the gas-phase protolysis Sn(CH3O)3Cl + CH3OH → Sn(CH3O)4 + HCl
functional: ωB97M-V//ωB97X-D3(BJ)
Eckart tunneling factor at the highest transition state (100 °C): 1
Eckart tunneling factor at the highest transition state (200 °C): 1
Eckart tunneling factor at the highest transition state (300 °C): 1
Eckart tunneling factor at the highest transition state (400 °C): 1

A-lanthana, strontium-hydrogen pair (Sr(La)–H(i)), Q = -1, S = 1/2, point group ~Cs
functional: PBEsol on HSE06 geometries
remark: this charge is never the stable one
net spin on all the H atoms: 0.55 electrons
net spin on all the La atoms: 0.03 electrons
net spin on all the O atoms: 0.42 electrons
net spin on all the Sr atoms: 0.00 electrons

monoclinic gallium(III) oxide, substitutional iridium on the gallium site (Ir(Ga)), minimum-energy configuration at every charge state
functional: r2SCAN meta-GGA
remark: not checked against measurements
relaxation volume (charge +1, Fermi level at the valence band top): 2.9 Å³
relaxation volume (charge +1, Fermi level at the conduction band bottom): 10.1 Å³

beta-silicon nitride, substitutional iridium on the silicon site (Ir(Si)), charge -2, spin 1/2, about C1 symmetry, nucleus: Si with 4 N at 1.64 to 1.76 Å, 3.14 Å from the atom with the most spin
functional: r²SCAN on HSE06 geometries
remark: the ground state is unsure
net spin on the atom (in its Voronoi cell): 0.007 electrons

amorphous Ga-Zn oxide (Ga:Zn = 5:1), O atom (bonded to 3 Ga; 2.85 Å from the defect) at an O vacancy holding one H (charge +1; as H on metal; the missing O was bonded to 3 Ga; nearest metals Ga at 1.7 Å, Ga at 2.7 Å, Ga at 2.8 Å, Ga at 3.1 Å and Ga at 3.4 Å)
functional: r2SCAN meta-GGA
remark: such values missed their lab check; a learned potential made the glass
quadrupole coupling C_Q of ¹⁷O: 6.44 MHz
field-gradient asymmetry η: 0.31

gallium antimonide, substitutional barium on the gallium site (Ba(Ga))
functional: HSE06 hybrid DFT
remark: an unsure finite-size correction; not converged with the cell's size; a charge may not be stable; unreliable, as a larger cell changes the relaxation energy greatly; not checked against measurements
relaxation energy (electron capture at charge 0): 0.34 eV
mean phonon energy (electron capture at charge 0): 13 meV

alpha-cristobalite SiO2 (101) surface carrying 4.9 × 10¹⁴ single silanols/cm², band of the torsion of OH bonded to Si (the lower in wavenumber of 2 such; one mode per cell) at the reacting site after the step O-SiMe3* + SiH2(NEt2)2 → O-SiH2(NEt2)* + SiMe3(NEt2) (earlier: SiMe3(NMe2) binds at O-H and loses NMe2 as HNMe2), 1.6 nm² surface cell
functional: r²SCAN+rVV10
remark: not checked against measurements; the product may have lower forms
infrared intensity (per cell, field normal to the surface): 0.1 km/mol

gallium(III) arsenide, substitutional tungsten on the gallium site (W(Ga)), 1 × 10²⁰ cm⁻³ neutral defects, each with 1 unpaired spin
functional: r²SCAN + T-matrix and Boltzmann transport
remark: this method missed its lab check; leaves out scattering by the defect's spin or reorientation; rough, as the forces aren't linear in the displacement; the force constants are rough; sensitive to a small gap between the defect's levels
lattice thermal conductivity at 200 K: 35.0 W/(m K)
lattice thermal conductivity at 400 K: 20.0 W/(m K)
lattice thermal conductivity at 600 K: 14.0 W/(m K)

sinoite (disilicon dinitride oxide), substitutional manganese on the silicon site (Mn(Si)), μ_tot(q = 0) = 3 μB, μ_tot(q = -1) = 4 μB
functional: r2SCAN meta-GGA
remark: such energies were too low in their lab check
vertical emission energy if radiative (electron capture at charge 0): 2.74 eV
vertical photoionization energy (electron release from charge -1): 4.52 eV
vertical emission energy if radiative (hole capture at charge -1): 1.10 eV
vertical photoionization energy (hole release from charge 0): 2.89 eV

wurtzite AlN(0001) capacitor with short-circuited Al(111) electrodes, 8 cation planes thick, fcc Al strained to fit the film, abrupt single-domain model, polarized from bottom to top, with one N vacancy in the layer of cation plane 5 from the bottom, one per 58 Å², neutral cell, planes counted from the interface that the polarization points away from
functional: r²SCAN+rVV10
remark: not checked against measurements; an electrode reconstructed
mean cation Bader charge in cation plane 7: 2.40 e
mean cation Bader charge in cation plane 8: 2.06 e

NH2/Ru(10-15) precovered with dmpd at a density of 1.2 nm⁻², 1.69 nm² cell, dmpd: 2,4-dimethylpentadienyl
functional: r²SCAN+rVV10//rev-vdW-DF2
remark: the same calculation in rev-vdW-DF2 missed its lab check on clean surfaces
formation energy (against NH3(g) and H2(g)): -1.15 eV

Si(001)-(2×1) slab with the remaining surface sites passivated by hydrogen, gain peak (mostly the symmetric Ge-H stretch of GeH2 bonded to two Ge) in the infrared difference spectrum (after less before, reacting groups only, field normal to the surface, 20 cm-1 line width) of the step Ge2H6(g) → Ge2H5* + H* (at the two atoms of one dimer (bare Ge and bare Ge)), 2.4 nm² surface cell
functional: r²SCAN+rVV10
remark: not checked against measurements; the product may have lower forms
infrared intensity gained (per cell, as that of one line of the same height): 23 km/mol

fluorinated monoclinic HfO2(001), 7.6 nm⁻² bridging F, then 5.7 nm⁻² O swapped for 2 F each, recoil ejection of HfF from the surface, one trajectory at 0 K in a 1.06 nm² cell, HfF recoiling as a unit along the outward normal with 7.658 eV, having 2 Hf-O and 5 Hf-F bonds to the surface and its Hf 1.61 Å under the highest atom
functional: r²SCAN molecular dynamics
remark: may be off, as the trajectory didn't conserve energy well
gain in potential energy (at 242.04 fs): 4.89 eV
gain in potential energy (at 308.03 fs): 4.70 eV

niobium disilicide [#180], substitutional sodium on the niobium site (Na(Nb)), Δμi ≤ 0 and vacancy E_f ≥ 0 as the only bounds on the rich limits, no limits from other compounds
functional: optB86b-vdW on r²SCAN geometries
remark: not checked against measurements
solution energy (Nb-rich, Na from bulk Na): 3.91 eV
solution energy (Si-rich, Na from bulk Na): 2.32 eV

the reaction Al(CH3CH(CH2)CH3)2I* → Al(CH3CH(CH2)CH3)2* + I* on Al-terminated Al3Ti(110)
functional: RPBE//rev-vdW-DF2
remark: no saddle, as the path falls straight to the products; further bonds break past the saddle
energy of the proposed path's top above the adsorbed reactant: 0.07 eV
energy of the proposed path's top relative to the gas-phase reactant: 0.03 eV

Si2CN4 [Aea2], Fe on Si's site
functional: HSE06 hybrid DFT
remark: this method missed its lab check on levels
emission width at 300 K (hole capture at charge -2): 0.67 eV